orthorhombic PbF2 / r2SCAN+SOC / spin splitting of the valence band 0.00 meV / k-linear spin-splitting coefficient of the valence band 0.00 eV Å / conduction-band spin splitting 0.00 meV / conduction-band spin-splitting coefficient α 0.00 eV Å
monoclinic cobalt neptunium iodide (CoNpI6) (C2/m, no. 12) / r2SCAN+U+rVV10 / me* at 6° from c 3.8 m₀ / electron effective mass along the b axis 17 m₀
YInTe2 (P2/m) / r2SCAN+rVV10 / V/N 34.4 A^3/atom
tetragonal intermetallic HfZrPd (I4mm, no. 107) / DFT (r2SCAN) / lightness (L*) 82 / color coordinate a* 2 / color parameter b* 4 / chroma in the CIE L*a*b* colour space 4
hexagonal intermetallic Y6In2Al (P-62m, no. 189) / DFT (r2SCAN) / N_4d(EF) of Y in states/(eV·Y atom) 0.76 / N_5s(EF) of In in states/(eV·In atom) 0.018 / N_5p(EF) of In in states/(eV·In atom) 0.28 / N_3p(EF) of Al in states/(eV·Al atom) 0.37
orthorhombic intermetallic Sr2Pd (Pnma, no. 62) / DFT (r2SCAN) / Pd 4d orbital occupancy per atom 9.7 / palladium 4d band centre (filled states only, Fermi level at zero) -2.71 eV
tetragonal yttrium nickel silicide (YNi2Si3) (I4/mmm, no. 139) / DFT (r2SCAN) / Y 4d orbital occupancy per atom 2.3 / yttrium 4d band centre (filled states only, Fermi level at zero) -2.92 eV / Ni 3d orbital occupancy per atom 8.9 / nickel 3d band centre (filled states only, Fermi level at zero) -2.50 eV / Si 3p orbital occupancy per atom 2.9 / silicon 3p band centre (filled states only, Fermi level at zero) -3.69 eV
orthorhombic yttrium gold telluride (Y7Au2Te2) (Imm2, no. 44) / DFT (r2SCAN) / shear modulus μ 31.5 GPa / elastic modulus (E) 81.2 GPa / Poisson's ratio 0.29 / ρ_calc 6.80 g/cm³ / bulk modulus (K) 63.9 GPa / universal anisotropy 0.32
monoclinic VK3O3S (P21/m, no. 11) / DFT (r2SCAN) / bulk modulus 25 GPa
monoclinic sodium cobalt fluoride (NaCoF4) (P21/c, no. 14) / r2SCAN+U / effective hole mass along a direction tilted 3° from the c axis 9.1 m₀ / hole effective mass along the b axis 37 m₀
tetragonal intermetallic Ni3Pt2Au (P4/mmm, no. 123) / DFT (r2SCAN) / free-carrier plasma frequency 6.03 eV / rms electron group velocity at EF 4.23 ×10⁵ m/s / ρ0λ product 7.48 ×10⁻¹⁶ Ω m² / lowest free-carrier plasma energy 5.56 eV / maximum plasma frequency 6.25 eV / ρ0λ along the best axis 6.68 ×10⁻¹⁶ Ω m²
trigonal barium yttrium palladium oxide (Ba3YPd2O9) (P-3m1, no. 164) / DFT (r2SCAN) / average QTAIM charge of Ba 1.59 e / average QTAIM charge of Y 2.18 e / average QTAIM charge of Pd 1.57 e / average QTAIM charge of O -1.12 e